With r2SCAN+D4, we obtain for Pr3P2 (space group C2/m, #12) (remark: 4f moments left out; the magnetic order is undecided) a maximum local magnetic moment of 0.07 μ_B, a volume magnetization μ0M of 0.04 T and an absolute value of the spin polarization at EF of 12 %.

With r2SCAN meta-GGA, we obtain for MnCoP (space group Pnma, #62) a maximum local magnetic moment of 3.15 μ_B, an absolute value of the spin polarization at EF of 48 % and an E(lowest non-FM order) − E(FM) of 49 meV per magnetic atom.

With r2SCAN+rVV10, we obtain for Bi24PtAs7S48 (space group P1, #1) (remark: the magnetic order is undecided) a maximum local magnetic moment of 0.34 μ_B, a volume magnetization μ0M of 0.01 T and an E(lowest non-FM order) − E(FM) of -1 meV per magnetic atom.

With r2SCAN meta-GGA, we obtain for PuNi2Ga (space group P63/mmc, #194) a maximum local magnetic moment of 4.63 μ_B, a volume magnetization μ0M of 0.00 T, an absolute value of the spin polarization at EF of 0.00 % and an E(lowest non-FM order) − E(FM) of -26 meV per magnetic atom.

Calculations on Ti4In2CO (space group P-3m1) with r2SCAN+rVV10 (remark: the magnetic order is undecided) yield a maximum local magnetic moment of 0.27 μ_B, a volume magnetization μ0M of 0.00 T, an absolute value of the spin polarization at EF of 0.00 % and an E(lowest non-FM order) − E(FM) of -2 meV per magnetic atom.

With r2SCAN+rVV10, we obtain for Pr2N (space group R-3m, #166) (remark: 4f moments left out) a maximum local magnetic moment of 0.07 μ_B, a volume magnetization μ0M of 0.11 T and an absolute value of the spin polarization at EF of 12 %.

With HSE06 hybrid DFT, we obtain for Ag8Ga7MoO16 (space group R-3m) (remark: the magnetic order is undecided) a maximum local magnetic moment of 1.66 μ_B and a volume magnetization μ0M of 0.00 T.

Calculations on Fe38O39 (space group P-1, #2) with r2SCAN+U yield a maximum local magnetic moment of 3.91 μ_B, a volume magnetization μ0M of 0.00 T and an E(lowest non-FM order) − E(FM) of -35 meV per magnetic atom.

Calculations on Fe5Al6 (space group Immm, #71) with r2SCAN meta-GGA yield a maximum local magnetic moment of 2.47 μ_B, a volume magnetization μ0M of 0.00 T, an absolute value of the spin polarization at EF of 0.00 % and an E(lowest non-FM order) − E(FM) of -17 meV per magnetic atom.

Calculations on Pb7Ni8NbI8O48 (space group P1) with HSE06 hybrid DFT (remark: the magnetic order is undecided) yield a maximum local magnetic moment of 1.71 μ_B, a volume magnetization μ0M of 0.06 T and an E(lowest non-FM order) − E(FM) of 0.0 meV per magnetic atom.

Calculations on La2AlTe (space group Cmcm) with r2SCAN+rVV10 (remark: the magnetic order is undecided) yield a maximum local magnetic moment of 0.06 μ_B, a volume magnetization μ0M of 0.02 T and an absolute value of the spin polarization at EF of 13 %.

With r2SCAN meta-GGA, we obtain for Gd2LuNi9 (space group R3m, #160) a maximum local magnetic moment of 7.09 μ_B, a volume magnetization μ0M of 0.14 T, an absolute value of the spin polarization at EF of 42 % and an E(lowest non-FM order) − E(FM) of -16 meV per magnetic atom.